Task: estimate the TM result for Pd2SnS6 (C2/m).
Answer: median energy of optical transitions 2.265 eV

Task: estimate the r2SCAN+D4 result for C7H8P4Te (P21, No. 4) (remark: doubtful: it includes the strain energy of another functional's geometry).
Answer: formation energy per atom 0.1 eV per atom

Q: What does HSE06 hybrid DFT give for chalcopyrite silver selenogallate (pressurized to 4 GPa)?
A: The unit-cell edge length a is 5.922 Å, the unit cell dimension c is 10.75 Å, the density ρ is 5.914 g/cm^3, the average nearest-neighbor distance is 2.438 Å, the minimum first-shell coordination distance d_min of Ag is 2.600 Å and the maximum first-shell Ag–neighbour separation r_max is 2.600 Å.
Measurements on AgGaSe2 (chalcopyrite, I-42d) at ambient pressure find a = 5.985, c = 10.9 Å (298 K) and a density of 5.7 g/cm³ (298 K).

Q: What does r2SCAN meta-GGA give for SrSnZr2O6 (R3, No. 146) (remark: doubtful: two programs disagree under PBEsol)?
A: The mh* (harmonic average over directions) is 1.272 m0.

Task: estimate the r2SCAN meta-GGA result for HfPdCoGa (F-43m, No. 216).
Answer: average volume per atom 15 A^3/atom

Task: estimate the DFT (PBEsol) result for Ti3Mo5 (P4/mmm, No. 123).
Answer: average volume per atom 15 A^3/atom

Q: What does HSEsol+SOC give for Ta2W3Ti2 (R-3m, No. 166)?
A: The computed bandgap energy is 0.0 eV.

Q: What does DFT-LDA give for Co7Al (Fm-3m, No. 225)?
A: The density of electronic states g(E) within roughly 0.2 eV on either side of the Fermi level is 1.467 states/eV per atom, the spin polarization near the Fermi level is -57.14 % and the maximum local spin moment is 1.378 μB.